Calculated properties

Formula & Symmetry & Case & Functional & Cell volume per atom [Å³/atom] \\
\hline
Sc3Mn2PtGe3 & Amm2 & spins alternating (010) planes & r²SCAN & 17.3 \\
B3 beryllium telluride & - & +1.2% uniaxial deformation along [110] & PET-MAD-S 1.6 (machine-learned potential) & 22.8 \\
Nb$_{4}$Mn$_{2}$Ir$_{4}$NiPtAl$_{4}$ & I-42m, No. 121 & - & r²SCAN & 14.5 \\
In5GaP5As & P3m1 & - & LAK & 26.3 \\
Rh$_{2}$Ga$_{2}$Ge & P-3m1, No. 164 & - & SG4 & 15.4 \\
SnWSSe$_{3}$ & Pm, No. 6 & - & rVV10 & 24.9 \\
NbV$_{2}$CrN$_{4}$ & Cmmm, No. 65 & - & MACE-MPA-0 (machine-learned potential) & 9.2 \\
ScInGaAlAs$_{4}$ & Pm, No. 6 & at p = 1 GPa & GGA-PBEsol & 25.0 \\